Task: estimate the rev-vdW-DF2 result for the reaction C2H5* → CH3CH* + H* on Ni/Si-terminated NiSi(111) (remark: this method missed its lab check; the barrier may be too low, as DFT didn't follow the whole path).
Answer: activation barrier from the adsorbed reactant 1.36 eV

Q: What does RPBE//r2SCAN+rVV10 give for the reaction 1/2 H2(g) → H(surface) on tungsten (110) surface, bare before adsorption, with 1.2 × 10¹⁴ H atoms/cm² adsorbed (0.85 nm^2 surface supercell) (remark: r2SCAN+rVV10 missed its lab check)?
A: The mean reaction energy (from zero up to this coverage) is -0.60 eV.

Task: estimate the RPBE on rescaled r2SCAN geometries result for a free-standing 0.48 nm diameter [100] nanowire of IrAl (Pm-3m) (4 atoms per repeat, as Al2Ir2) (remark: this method missed its lab check on elements' work functions).
Answer: work function 4.08 eV

Q: What does r2SCAN on HSE06 geometries give for a complex of an In-site vacancy and a Ga-on-Zn antisite defect in InGaZnO4 (P2/m, monoclinic) (Ga and Zn ordered in rows, charge -1, spin 1/2, on the In site with 6 O at a mean 2.19 Å, about Cs symmetry, nucleus: Zn with 5 O at 1.96 to 2.22 Å, 2.02 Å from the atom with the most spin) (remark: the isotropic part lacks core polarization)?
A: The isotropic ⁶⁷Zn hyperfine coupling a is -25.1 MHz and the axial ⁶⁷Zn hyperfine coupling b (A∥ = a + 2b) is 3.77 MHz.

Task: estimate the HSE06-D3(BJ)//r2SCAN+rVV10 result for the reaction N2H4(g) → NH2* + NH2* (dissociative adsorption; NH2 goes to the Ga rest atom and NH2 to the Ga adatom) at an adatom and the nearest rest atom (bare Ga and bare Ga) on clean (2×2)-reconstructed GaN(0001) with gallium adatoms (periodic surface cell, 1.05 nm²) (remark: not checked against measurements).
Answer: adsorption energy before reaction (negative if bound) -1.90 eV and reaction energy (from the separated reactants to the product) -3.86 eV

Task: estimate the BEEF-vdW on rev-vdW-DF2 geometries result for an ordered monolayer of the phosphonic acid C12H24F3O3P (R-PO(OH)2 → RPO3H* + ½ H2, R = 12,12,12-trifluorododecyl) on bare Ru(0001) (4.54 molecules per nm², 2 per cell) (remark: not checked against measurements).
Answer: reaction energy per molecule (from the uncoated surface and the gas, negative if favourable) -2.23 eV and work function of the uncoated surface 5.23 eV

Task: estimate the optB88-vdW//r2SCAN+rVV10 result for the reaction MoO2Cl2 → MoOCl2* + O* at a full inhibitor layer of thiophene (bound by thiophene → C4H4S*; 2.6 per nm²) on bare Mo(110) slab (simulation cell cross-section 1.54 nm²) (remark: not checked against measurements).
Answer: transition-state energy (relative to the separated reactants) -1.18 eV, activation barrier (from the adsorbed state) 0.89 eV, shift of the transition-state energy by the inhibitor (inhibited less uninhibited surface, each at its best site) 3.45 eV and reaction energy (from the separated reactants to the adsorbed products) -1.22 eV

Q: What does r2SCAN+rVV10 on rev-vdW-DF2 geometries give for an ordered monolayer of the alcohol C18H38O (R-OH → RO* + H*, R = octadecyl, H* on a surface anion) on bare anatase TiO2(101) (2.58 molecules per nm², 1 per cell) (remark: this kind of calculation missed its lab check; such changes were mostly too negative; protons moved, so the layer isn't quite the equation's product)?
A: The change in work function on coating (the step in the vacuum level, with no band bending) is -1.34 eV.